melt-quenched amorphous InGaZnO4 (quench rate 270 K/ps), Ga atom (bonded to 5 O at 1.87 to 2.03 Å), defect-free, quenched sample 1; HSE06 on r²SCAN geometries (remark: such values missed their lab check; a learned potential made the glass); gallium-71 quadrupolar coupling C_Q: 12.8 MHz